Calculated properties

Within G0W0 from r²SCAN, rhombohedral Y3Te4 (space group R-3m) (start: r²SCAN) is found to have a G0W0 quasiparticle lifetime of electrons 2 eV above the Fermi level of 3.4 fs, a hot-electron inelastic mean free path at 2 eV calculated with G0W0 of 1.0 nm, a hot-hole lifetime at 2 eV (G0W0) of 11.1 fs, a hole λ_inel (2 eV, G₀W₀) of 2.1 nm and a hot-electron inelastic mean free path at 5 eV calculated with G0W0 of 0.7 nm.